KTlCu4Nb2S8 (Pm) | SevenNet-0 (machine-learned potential) | highest Γ-point phonon frequency of the simulation cell: 419.2 1/cm